HgPd2MgSr [I-4m2] | r2SCAN+SOC | formation energy from the elements -0.58 eV atom⁻¹
PbSnSe3 [Amm2] | MACE-MPA-0 (machine-learned potential) (remark: doubtful: it relaxed to a cell whose proportions differ from the given one's by over 8%) | formation energy from the elements -0.28 eV atom⁻¹
Al2NiAg3 [C2/m] | HSE06 (remark: doubtful: it relaxed to a cell whose proportions differ from the given one's by over 8%) | formation energy from the elements -0.09 eV atom⁻¹
Cu2IrBa [R-3m] | LDA (remark: doubtful: it includes the strain energy of another functional's geometry) | formation energy from the elements 0.03 eV atom⁻¹